1. C13H20N2O5 [C2/c, no. 15]: r2SCAN+rVV10 mean Bader basin volume (C) 8.3 Å³, mean Bader basin volume (H) 6.0 Å³, mean Bader basin volume (O) 15.3 Å³, mean Bader basin volume (N) 14.4 Å³
2. K3MgO16Ti7 [P1, no. 1]: r2SCAN+U mean Bader basin volume (K) 20.9 Å³, mean Bader basin volume (Mg) 4.6 Å³, mean Bader basin volume (Ti) 7.2 Å³, mean Bader basin volume (O) 15.1 Å³
3. Ca3Ga2Si2 [Immm]: r²SCAN mean Bader basin volume (Ca) 15.2 Å³, mean Bader basin volume (Ga) 24.5 Å³, mean Bader basin volume (Si) 35.0 Å³
4. CaCu3Ga2O12Ta2 [Pn-3, no. 201]: r2SCAN+U mean Bader basin volume (Ca) 11.1 Å³, mean Bader basin volume (Cu) 9.7 Å³, mean Bader basin volume (Ga) 6.8 Å³, mean Bader basin volume (Ta) 8.8 Å³, mean Bader basin volume (O) 11.4 Å³
5. BaLa5Sn3 [P63/mcm, no. 193]: r²SCAN mean Bader basin volume (Ba) 29.4 Å³, mean Bader basin volume (La) 28.2 Å³, mean Bader basin volume (Sn) 43.7 Å³
6. Ca3Rh4Sb4 [Immm]: r²SCAN mean Bader basin volume (Ca) 13.3 Å³, mean Bader basin volume (Rh) 21.1 Å³, mean Bader basin volume (Sb) 26.7 Å³
7. Ce2PuS6 [Immm, no. 71]: r²SCAN mean Bader basin volume (Ce) 18.2 Å³, mean Bader basin volume (Pu) 18.4 Å³, mean Bader basin volume (S) 25.7 Å³
8. AlMg14Zn [P4/mmm, no. 123]: r²SCAN mean Bader basin volume (Mg) 16.9 Å³, mean Bader basin volume (Zn) 47.9 Å³, mean Bader basin volume (Al) 58.6 Å³
9. La2ZnGa [P4/mmm]: r²SCAN mean Bader basin volume (La) 25.2 Å³, mean Bader basin volume (Zn) 27.4 Å³, mean Bader basin volume (Ga) 29.1 Å³
10. Ni5Sn3Sr [Cmcm, no. 63]: r²SCAN mean Bader basin volume (Sr) 19.5 Å³, mean Bader basin volume (Ni) 15.0 Å³, mean Bader basin volume (Sn) 22.1 Å³
11. In3Mg4 [Immm, no. 71]: r²SCAN mean Bader basin volume (Mg) 9.0 Å³, mean Bader basin volume (In) 40.8 Å³
12. Br10Pr6Ru [P-1, no. 2]: r2SCAN+rVV10 mean Bader basin volume (Pr) 22.5 Å³, mean Bader basin volume (Ru) 35.4 Å³, mean Bader basin volume (Br) 40.2 Å³
13. Cd2CsPb2Rb3 [Pm, no. 6]: r²SCAN mean Bader basin volume (Cs) 45.2 Å³, mean Bader basin volume (Rb) 35.5 Å³, mean Bader basin volume (Cd) 42.2 Å³, mean Bader basin volume (Pb) 59.5 Å³
14. Tl2NiPd3Se6 [P-3m1]: r²SCAN mean Bader basin volume (Tl) 27.8 Å³, mean Bader basin volume (Ni) 10.5 Å³, mean Bader basin volume (Pd) 17.6 Å³, mean Bader basin volume (Se) 25.8 Å³
15. BiO5PPb [P-1, no. 2]: r²SCAN mean Bader basin volume (Pb) 21.1 Å³, mean Bader basin volume (Bi) 20.8 Å³, mean Bader basin volume (P) 2.8 Å³, mean Bader basin volume (O) 15.5 Å³
16. AgAu6 [R-3, no. 148]: r²SCAN mean Bader basin volume (Ag) 15.7 Å³, mean Bader basin volume (Au) 17.9 Å³
17. Cl4Hg3Te [Pbca, no. 61]: r2SCAN+rVV10 mean Bader basin volume (Hg) 23.7 Å³, mean Bader basin volume (Te) 34.0 Å³, mean Bader basin volume (Cl) 28.5 Å³
18. Ti3PoCl7 [P3m1]: r2SCAN+U+rVV10 mean Bader basin volume (Ti) 10.2 Å³, mean Bader basin volume (Po) 42.5 Å³, mean Bader basin volume (Cl) 30.2 Å³
19. Ga4La3Rh4 [C2/m, no. 12]: r²SCAN mean Bader basin volume (La) 22.2 Å³, mean Bader basin volume (Rh) 22.9 Å³, mean Bader basin volume (Ga) 17.9 Å³
20. Hf4NO [P21/c, no. 14]: r²SCAN mean Bader basin volume (Hf) 17.5 Å³, mean Bader basin volume (O) 10.1 Å³, mean Bader basin volume (N) 11.5 Å³
21. Ba2Ag3InGe4 [P-4m2]: r²SCAN mean Bader basin volume (Ba) 26.4 Å³, mean Bader basin volume (Ag) 22.3 Å³, mean Bader basin volume (In) 23.0 Å³, mean Bader basin volume (Ge) 23.7 Å³
22. Ca2K3O6Pt [C2/m, no. 12]: r²SCAN mean Bader basin volume (K) 17.8 Å³, mean Bader basin volume (Ca) 11.7 Å³, mean Bader basin volume (Pt) 12.7 Å³, mean Bader basin volume (O) 14.5 Å³
23. AtFr3O6Rb2 [C2/m, no. 12]: r²SCAN mean Bader basin volume (Fr) 37.4 Å³, mean Bader basin volume (Rb) 26.1 Å³, mean Bader basin volume (At) 11.8 Å³, mean Bader basin volume (O) 16.9 Å³
24. Al2La3Mg4 [C2/m, no. 12]: r²SCAN mean Bader basin volume (La) 29.9 Å³, mean Bader basin volume (Mg) 17.4 Å³, mean Bader basin volume (Al) 42.2 Å³